{"compound": "wurtzite GaN", "space_group": "P63mc", "system": "B on Ga's site next to a vacancy of Ga, charge 0, spin 3/2, about C1 symmetry, nucleus: Ga with 4 N at 1.92 to 1.99 Å, 3.62 Å from the atom with the most spin", "method": "PBEsol on HSE06 geometries", "CQ(⁶⁹Ga) [MHz]": 15.6, "Voronoi spin population of the atom [electrons]": -0.002}